Computed values

ordered Mg0.5Zn0.5Sc2O4 in No. 216 by PBEsol -> hole mass (harmonic mean over directions) 1.073 m_e